First-principles data

| Formula | Symmetry | System | Method | Remark | Result | expt. |
|---|---|---|---|---|---|---|
| TiNbRu4Al2 | P4/mmm | - | LAK | - | DOS within ~0.2 eV of EF 0.609 states/eV per atom | - |
| Al₂PtCo | P4/mmm | - | AM05 | - | DOS within ~0.2 eV of EF 0.402 states/eV per atom; average electron speed at the Fermi level 5.621 10⁵ m/s; electron spin polarization in an energy window around EF 7.95 %; maximum local spin moment 0.735 μ_B | - |
| WTiO₅ | Pm | - | r²SCAN | - | DOS within ~0.2 eV of EF 0.067 states/eV per atom | - |
| Ag2InSn | P3m1 | -1.6% biaxial strain in the (0001) plane | GGA-PBEsol | doubtful | DOS within ~0.2 eV of EF 0.372 states/eV per atom; strain-induced change in total energy 4.650 meV/atom | - |
| MoFe2Al | Fm-3m | on the lattice of CrFe2Al | GGA-PBE | - | DOS within ~0.2 eV of EF 0.803 states/eV per atom; average electron speed at the Fermi level 2.142 10⁵ m/s; electron spin polarization in an energy window around EF 76.71 %; maximum local spin moment 0.393 μ_B | - |
| NbWCN | P6̄m2 | - | r²SCAN | - | DOS within ~0.2 eV of EF 0.433 states/eV per atom; average electron speed at the Fermi level 5.116 10⁵ m/s | - |
| MoTaS₂Se₂ | P3m1 | at 6 GPa | SCAN | - | DOS within ~0.2 eV of EF 0.433 states/eV per atom | - |
| rock-salt niobium monocarbide | Fm3̄m | -1.5% biaxial strain in the (111) plane | GGA-PBE | - | DOS within ~0.2 eV of EF 0.365 states/eV per atom; average electron speed at the Fermi level 8.053 10⁵ m/s; strain-induced change in total energy 9.325 meV/atom; average in-plane stress (tensile positive) -8.957 GPa | - |
| RuCoNi2 | F-43m | - | AM05 | - | DOS within ~0.2 eV of EF 1.756 states/eV per atom; average electron speed at the Fermi level 1.513 10⁵ m/s; electron spin polarization in an energy window around EF 4.39 %; maximum local spin moment 1.640 μ_B | - |
| CaPb3 | Pm-3m | on the lattice of LaPb3 | SCAN | doubtful | DOS within ~0.2 eV of EF 0.364 states/eV per atom; average electron speed at the Fermi level 5.478 10⁵ m/s | - |
| WTaCN | Pmm2 | - | DFT-LDA | - | DOS within ~0.2 eV of EF 0.097 states/eV per atom | - |
| NiInO₃ | P4mm | - | GGA-PBE | not the ground state | DOS within ~0.2 eV of EF 0.348 states/eV per atom; electron spin polarization in an energy window around EF 19.69 %; maximum local spin moment 0.447 μ_B | - |
| AgInO₂ (silver indium oxide) | P3m1 | - | DFT-LDA | - | DOS within ~0.2 eV of EF 0.398 states/eV per atom; average electron speed at the Fermi level 1.312 10⁵ m/s | - |
| ordered PtGe₀.₅Si₀.₅ | Pmc2₁ | +1% biaxial strain in the (001) plane | GGA-PBE | - | DOS within ~0.2 eV of EF 0.254 states/eV per atom; strain-induced change in total energy 2.265 meV/atom; average in-plane stress (tensile positive) 2.186 GPa | - |
| Ga5PAs2Sb2 | R3m | at 6 GPa | GGA-PBEsol | doubtful | DOS within ~0.2 eV of EF 0.026 states/eV per atom | - |
| Co₂ThH₂ | P6/mmm | - | DFT-LDA | - | DOS within ~0.2 eV of EF 0.670 states/eV per atom | - |
| CrPC | R-3m | at 3 GPa | rev-vdW-DF2 | - | DOS within ~0.2 eV of EF 0.671 states/eV per atom | - |
| Ru₂SrAs₂ | I4/mmm | - | GGA-PBE | - | DOS within ~0.2 eV of EF 0.339 states/eV per atom | - |
| ordered NbAs₀.₅P₀.₅ | Imm2 | +1.6% biaxial strain in the (001) plane, other dimensions held | GGA-PBEsol | doubtful | DOS within ~0.2 eV of EF 0.178 states/eV per atom; average electron speed at the Fermi level 3.112 10⁵ m/s | - |
| L12 Ni3Fe | Pm-3m | on the lattice of Ni3Al | GGA-PBEsol | - | DOS within ~0.2 eV of EF 0.767 states/eV per atom; electron spin polarization in an energy window around EF -59.09 %; Voigt–Reuss–Hill shear modulus 98.62 GPa; polycrystalline Young's modulus (Hill) 253.3 GPa; single-crystal elastic constant C11 279.9 GPa; single-crystal elastic constant C12 153.3 GPa | unstrained Ni3Fe (Pm-3m): C11 = 246 GPa (298 K), C12 = 148 GPa (298 K) |
| FeRuBr₆ | - | ultrathin sheet, +1.6% biaxial strain in its plane | GGA-PBEsol | doubtful | DOS within ~0.2 eV of EF 1.208 states/eV per atom; electron spin polarization in an energy window around EF 25.12 %; maximum local spin moment 3.573 μ_B; strain-induced change in total energy 1.582 meV/atom; average in-plane stress (tensile positive) 0.455 N/m | - |
| TiHgNSb | P3m1 | at 8 GPa | GGA-PBE | doubtful | DOS within ~0.2 eV of EF 0.131 states/eV per atom | - |
| ScAg2 | I4/mmm | - | r²SCAN | - | DOS within ~0.2 eV of EF 0.357 states/eV per atom; average electron speed at the Fermi level 5.625 10⁵ m/s | - |
| LaTe₃ (lanthanum tritelluride) | Cmcm | +2% uniaxial strain along [010] | PBE+D3(BJ) | - | DOS within ~0.2 eV of EF 0.229 states/eV per atom; strain-induced change in total energy 1.925 meV/atom; uniaxial stress σ (positive in tension) 0.996 GPa | - |